Crystal & Symmetry & System & Functional & Volume [A^3/atom] \\
\hline
HfCuIr2Co2Al2 & P-4m2 & biaxial ε∥ = +1.5%, (001) plane & DFT-PBEsol & 13.4 \\